Computed values

reduced-density amorphous InGaZnO4 (ρ = 4.75 g cm⁻³), Ga atom (neighbours O at 1.84, 1.85 and 1.86 Å; H at 1.54 Å; nearest metal Zn at 2.75 Å; 1.54 Å from the defect) at an O vacancy holding one H (charge -1; as H on metal; the missing O was bonded to 1 In, 1 Ga and 1 Zn; nearest metals In at 1.7 Å, Zn at 1.8 Å, Ga at 2.3 Å, In at 3.7 Å and In at 4.2 Å)
functional: r2SCAN meta-GGA
remark: not checked against measurements; a learned potential made the glass; metals trap two of the electrons, and in HSE06 such forms are almost never as stable as charge +1; without the cell's charged background, about 0.2 eV higher per unit of positive charge; with the core hole its sign may differ
Ga 1s BE shift (initial state only) vs. mean Ga BE of the defect-free film: -0.36 eV
Ga 1s binding energy shift in the initial-state approximation, relative to the same atom without the defect: 0.00 eV

glassy Ga2O3, Ga atom (bonded to 4 O; 2.73 Å from the defect) at an O vacancy (charge +2; the missing O was bonded to 2 Ga; nearest metals Ga at 2.4 Å, Ga at 2.7 Å, Ga at 3.0 Å, Ga at 3.3 Å and Ga at 3.5 Å)
functional: r2SCAN meta-GGA
remark: not checked against measurements; a learned potential made the glass; without the cell's charged background, about 0.2 eV higher per unit of positive charge; with the core hole its sign may differ
Ga 1s BE shift (initial state only) vs. mean Ga BE of the defect-free film: 0.59 eV
Ga 1s binding energy shift in the initial-state approximation, relative to the same atom without the defect: 0.41 eV